Within r2SCAN, Ag2PSe4 (Cmcm) is found to have an ε_1 at 633 nm of 6.7 and an imaginary part of the dielectric function at 633 nm of 0.99.
Tl2SnAs2O6 (P-3m1) was studied in r2SCAN+rVV10, where its magnitude of the As quadrupole coupling constant equals 177 MHz, its highest As NQR frequency equals 88.4 MHz, its V_zz(O) equals 8.81 ×10²¹ V/m², its asymmetry parameter of the electric field gradient at O equals 0.72, its magnitude of the O quadrupole coupling constant equals 5.45 MHz and its highest O NQR frequency equals 1.51 MHz.
Within r2SCAN+rVV10 shifted to the HSE06 gap, CaCuScTe3 (Cmcm) is found to have a calculated absorption onset relative to the band gap of 0.31 eV, a threshold energy for direct absorption of 10 per micrometer of 2.09 eV, a direct-transition absorption coefficient α(589 nm) of 11 per μm and a limiting efficiency of a 0.5-micrometre-thick solar cell based on the direct absorption spectrum of 20.3 %.
LaNdZr2O7 (Imma) was studied in r2SCAN, where its volume equals 14.2 Å^3/atom.
AgClF (C2/c) was studied in r2SCAN, where its calculated energy gap equals 0.19 eV.
Within r2SCAN, Tm2MoO6 (C2/c) (remark: 4f levels left out) is found to have a formation energy relative to the convex hull of 0.0 meV/atom and a density of 8.03 g/cm^3.
Within r2SCAN, LiAmF4 (I4_1/a) is found to have a net magnetic moment μ of 0.00 Bohr magnetons per atom.
HfPdCu (P4/nmm) was studied in r2SCAN, where its E_f equals -0.52 eV atom⁻¹.
Within r2SCAN+rVV10, Ga4Bi3As (R3m) is found to have an ε_1 at 633 nm of 9.5 and an imaginary part of the dielectric function at 633 nm of 14.
Within r2SCAN, Mg2ZrPd3 (P-3m1) is found to have a B_0 of 117 GPa.
Mg2Au6ZnAl (P-1) was studied in r2SCAN, where its number of electrons in occupied 5d states per Au atom equals 9.7, its Au 5d-band center vs. E_F (occupied states) equals -5.01 eV, its number of electrons in occupied 3d states per Zn atom equals 10, its Zn 3d-band center vs. E_F (occupied states) equals -7.75 eV, its number of electrons in occupied 3p states per Al atom equals 2.7 and its Al 3p-band center vs. E_F (occupied states) equals -4.34 eV.
Within r2SCAN, CrNi7 (Fm-3m) is found to have a number of electrons in occupied 3d states per Cr atom of 5.2, a Cr 3d-band center vs. E_F (occupied states) of -2.07 eV, a number of electrons in occupied 3d states per Ni atom of 8.8 and a Ni 3d-band center vs. E_F (occupied states) of -2.28 eV.